Computed values

Calculations on the coherent interface of Ir(111) with Ru(0001) (matched at 1:1 surface cells, rotated by 0°, Ru strained by 0.5% and 0.5%) with DFT (r2SCAN) (remark: an idealized interface) yield a shortest Ir-Ru distance across the interface of 2.68 Å.